Calculated properties

C at the asymmetric 35.4° grain boundary (1 -4 1)/(-11 -4 5) (Σ27) in fcc Cu, lowest arrangement found, 2.46 solute atoms per nm² by RPBE (remark: not checked against measurements; the solute changed the boundary's structure) → E_seg relative to the most stable site in bulk Cu, averaged per solute atom (negative if bound) -1.09 eV